wolframite-type gallium tantalate, Al-for-Ta substitution (Al_Ta), 1/4 substitution by r²SCAN (remark: doubtful) → energy of substitution 5.2 eV
tetragonal CdHg2S3 [I-4m2, no. 119] by r²SCAN → lattice parameter a 4.187 angstrom, unit-cell edge length c 17.68 angstrom
trigonal CaPtSn [P31m, no. 157], Zn-for-Sn substitution (Zn_Sn), 1/9 substitution by GGA-PBEsol → D(E) averaged from about 0.4 eV below to about 0.4 eV above E_F 0.473 states/eV per atom
trigonal CdSe2Te2Zn3(11-20) slab [P3m1, no. 156], t_film = 8.4 Å by HISS → calculated bandgap energy 2.9 eV
rhombohedral Br12MoRb2W [R-3m, no. 166] by r²SCAN → maximum local spin moment 1.245 μB
BO3Sb, Zn-for-Sb substitution (Zn_Sb) in a sheet, 1/6 substitution by r2SCAN+D3(BJ) (remark: doubtful) → ionisation energy 6.0 eV
orthorhombic AlGa3La2Rh4 [C222, no. 21], Hg-for-Ga substitution (Hg_Ga) (5-fold site), 1/9 substitution by MGGAC → D(E) averaged from about 0.4 eV below to about 0.4 eV above E_F 0.528 states/eV per atom
tetragonal AgIn2MnS4 [I-42m, no. 121] by HSE → calculated bandgap energy 0.0 eV
La13Zn2 [P-1], neutral La interstitial, 30-atom cell by HSE → D(E) averaged from about 0.4 eV below to about 0.4 eV above E_F 1.016 states/eV per atom
monoclinic AgSSeY [P21, no. 4], P-for-Se substitution (P_Se), 1/8 substitution by r2SCAN-L → calculated largest energy gap near the Fermi level 1.234 eV, calculated gap between the highest occupied and lowest unoccupied levels 0.000 eV
tetragonal F4Tl2Zn(001) slab [I4/mmm, no. 139], t_film = 20.7 Å by GGA-PBEsol → specific surface energy 0.1 J/m²
tetragonal Al4NiPtRu2(110) slab [P4mm, no. 99], t_film = 8.5 Å by r²SCAN → specific surface energy 1.9 J/m²